DFT results

Task: estimate the r2SCAN meta-GGA result for a Ga atom (bonded to 4 O; 2.70 Å from the defect) at interstitial H (charge +1; as a hydroxyl; nearest metals In at 2.6 Å, Zn at 2.6 Å, In at 2.6 Å, Ga at 2.7 Å and Zn at 2.9 Å) in amorphous phase of InGaZnO4 (3 K/ps quench) (remark: such values missed their lab check; a learned potential made the glass; includes a lasting rearrangement of the glass).
Answer: nuclear quadrupole coupling constant C_Q of ⁷¹Ga 16.5 MHz and EFG asymmetry parameter η 0.78